| Compound | Symmetry | Case | Functional | Calculated bandgap energy [eV] |
|---|---|---|---|---|
| Ag2S3 | Fdd2, orthorhombic | (100)-oriented surface, film 9.0 angstroms in thickness | LDA | 0.76 |
| Al2BaZn | R-3m, rhombohedral | (11-20)-oriented surface, film 8.6 angstroms in thickness | AM05 | 0.00 |
| Cd2GeSe4 | I-42m, tetragonal | (101)-oriented surface, film 10.5 angstroms in thickness | HSE06 | 2.52 |
| Ag2Al5Cu | Cmmm, orthorhombic | - | PBEsol | 0.00 |
| Al2NbTa2 | - | (100) thin film, film thickness ~14 Å, plane indexed on the ordered lattice, Ga replacing the outermost Al atoms | HSE06 | 0.00 |
| Cd2Mg2Se3Te | R3m, rhombohedral | - | BEEF-vdW | 0.66 |
| CoPd2GeSb7 | P1 | - | HSE06 | 0.00 |
| AlPd2Pt | I4/mcm, tetragonal | (101)-oriented surface, film 11.1 angstroms in thickness | LDA | 0.00 |
| Sn5As4P | I4/mmm | (100) surface, 4.0 Å film | HISS | 0.00 |
| InTi | - | (001) thin film, ~10 Å thick ({10-10} of the parent hexagonal lattice), outermost In replaced by Au | HSE06 | 0.00 |
| Ca3PdZn8 | C2/m, monoclinic | (100)-oriented surface, film 4.4 angstroms in thickness | optB88-vdW | 0.00 |
| Hf2SSe2Te | Pm | - | vdW-DF-C09 | 0.00 |
| CSi7Sn2 | R3m, rhombohedral | (11-20)-oriented surface, film 3.8 angstroms in thickness | HSE06 | 0.21 |
| Cu4MnPd4 | I4/mmm, tetragonal | (110)-oriented surface, film 11.1 angstroms in thickness | LDA | 0.00 |
| Hg2Mg2S7Zn3 | Cm, monoclinic | - | optB88-vdW | 1.47 |
| O6SbSnY | P-31m, trigonal | - | B1WC | 3.43 |